According to WC, VTa2Mo in P4/mmm has a volume of 15.9 Å³/atom.

According to rSCAN, MgPtRhIn in F-43m has a density of states within about 0.2 eV of the Fermi level of 0.524 states/eV per atom and a mean Fermi velocity of 4.919 10⁵ m/s.

According to r2SCAN+rVV10, CoPtF6 in R-3 (at 3 GPa) has a magnetic moment of 0.38 μB/atom.

According to MS-B86bl, Cu2CdSiSTe2Se in Cm (+3.6% shear, axes [100] and [010]) has a calculated band gap of 0.55 eV.